Simulation summary

With HSE06, we obtain for an O vacancy with added H near the SiO2/Si(001) interface (5.3 Å into the a-SiO2 from interface 1) (remark: one site in one model; shallow levels aren't counted) a stable charge with the Fermi level at the VBM of Si of 1 e and a stable charge with the Fermi level at the CBM of Si of 0.00 e.
Calculations on a Si vacancy with added 3 H near the interface of HfO2/SiO2 on Si(001) (3.0 Å deep in Si, interface 1, top SiO2/Si(001) interface) with TASK (remark: one site in one model; shallow levels aren't counted) yield a stable charge with the Fermi level at the VBM of Si of 1 e and a stable charge with the Fermi level at the CBM of Si of -1 e.